- TiWO5 [Cm]: HSE06 lattice parameter a 12.46 Å, length of lattice vector b 3.768 Å, c-axis lattice parameter 3.916 Å, ρ_calc 5.633 g cm⁻³, average nearest-neighbour interatomic distance 1.781 Å, β (conventional cell) 90.42 degrees
- tetragonal Ba2ZrTiO6 [P4mm], Nb atom occupying a Zr lattice site, 1-in-4 replacement: r2SCAN lattice parameter a 5.762 Å, c-axis lattice parameter 4.153 Å, doped-site bond distance d_avg, averaged over the 6 nearest neighbours 2.020 Å, change in average atomic volume -1.189 %